First-principles data

Calculations on KLaSn₂O₆ in P4/mmm, No. 123 (started as Cm) with r²SCAN yield an energy relative to the P4/mmm structure of 0.00 meV/atom. Calculations on BaCaZr₂O₆ in Cmmm, No. 65 with GGA-PBE yield an energy relative to the P4/mmm structure of -13.22 meV/atom.